DFT results

Crystal	Space group	Theory	Wavelength (dip in reflectance) [nm]	Reflectance (dip in reflectance) [%]
Ti3Ni2Ru	P4/mmm	DFT (r2SCAN)	610	43